Calculated properties

Within r²SCAN, ordered InBr0.75Cl0.25 (space group No. 8) is found to have a bulk modulus of 14 GPa.
Within rVV10, HfSn2Te6 (space group R-3) (at 2 GPa) is found to have a lowest zone-center optical phonon frequency (negative if imaginary) of 43.57 cm-1.
HfNb2WP4 (space group Pmm2) was studied in r²SCAN+SOC, where its average volume per atom equals 16 Å^3/atom.
Within GGA-PBEsol, ordered YCl1.5I1.5 (space group No. 174) (remark: doubtful: the cell is unstable against strain in DFT) is found to have an elastic modulus C11 of -5.36 GPa, an elastic modulus C12 of 27.14 GPa, an elastic modulus C13 of 25.89 GPa, an elastic modulus C33 of 79.05 GPa and an elastic modulus C44 of 24.59 GPa.